A sheet of Sb2Se3 (Pnma) (2 layers) was studied in HSE06@PBE, where its calculated energy band gap equals 1.21 eV. As measured, bulk Sb2Se3 (Pnma) has a band gap of 1.2 eV (300 K).
The (0 1 0) surface plane of orthorhombic NiPdGe₂ (Pmc2₁) (slab thickness = 6.0 Å) was studied in BLYP, where its electronic density of states near the Fermi level (within about 0.2 eV) equals 0.495 states/eV per atom.
Within r²SCAN, Cd3SeS2 (Cmc21) is found to have a heat of formation of -0.78 eV per atom.
Within GGA-PBE, a film, in (100) orientation, of alumina (roughly 12 angstroms thick) is found to have a calculated energy band gap of 4.38 eV.
A neutral Se-on-Mo antisite (next to 6 Te) in MoSeTe (P-6m2) (24-atom cell) was studied in rev-vdW-DF2, where its mean outward relaxation of the nearest neighbours around the defect equals 0.256 Å and its maximum host-atom displacement equals 0.423 Å.
The (10-10) surface of MgCd2Zn3O6 (P31m) (5.1 Å film) was studied in GGA-PBE, where its IP equals 5.75 eV.
Within GGA-PBEsol, the (0 1 0) surface plane of orthorhombic AlGa₂N₃ (Imm2) (slab thickness = 18.9 Å) is found to have an IP of 5.95 eV.
The (1 0 0) surface plane of tetragonal Al₄CuRu (I422) (slab thickness = 12.0 Å) was studied in GGA-PBE, where its electronic density of states near the Fermi level (within about 0.2 eV) equals 0.512 states/eV per atom.